formula; symmetry; method; remark; net spin moment [Bohr magnetons per atom]
Fe₁₈C₅; P312; DFT (r2SCAN); -; 1.90
Al2RuO6; P42/mnm; r2SCAN+U; -; 0.23
CsNiO₂; P4₁2₁2; hybrid DFT (HSE06); -; 0.00
Th2BeSi3; Fmmm; DFT (r2SCAN); -; 0.00
Fe15ScO24; R-3; r2SCAN+U; -; 0.12
Ga3SbAs2; Cc; r2SCAN+rVV10; -; 0.00
LaBiSbO₆; C2/c; r2SCAN+rVV10; -; 0.00
RhMo₂Te₄; P6₃/mmc; r2SCAN+rVV10; -; 0.00
Sr3LaScN4; P4mm; DFT (r2SCAN); -; 0.00
LaYGa₂O₆; I4₁; DFT (r2SCAN); -; 0.00
ScGaO; P1̄; DFT (r2SCAN); -; 0.00
MoFe₃Au₃ZnSn; P4mm; DFT (r2SCAN); the magnetic order is undecided; 0.76
Sn₃Ge₂; P1̄; DFT (r2SCAN); -; 0.00
Ba₂Ag₄O₃; Cmmm; DFT (r2SCAN); -; 0.00
Fe₃CrO₆; Ia3̄; r2SCAN+U; -; 0.00
cesium metaphosphate (CsPO₃); Cmce; DFT (r2SCAN); -; 0.00